{"compound": "TiO2(B)", "method": "PBE", "remark": "doubtful: it includes the strain energy of another functional's geometry", "E − E(Pbcn) [meV per atom]": -31.91}
{"compound": "In2O3", "space_group": "Pnma", "method": "rSCAN", "remark": "doubtful: it includes the strain energy of another functional's geometry", "E − E(Pbcn) [meV per atom]": 187.4}
{"compound": "AlTaO4", "space_group": "Cmmm", "method": "WC", "remark": "doubtful: it includes the strain energy of another functional's geometry", "E − E(Pbcn) [meV per atom]": 48.22}
{"compound": "bridgmanite (MgSiO3)", "method": "LDA", "remark": "doubtful", "E − E(Pbcn) [meV per atom]": 87.65}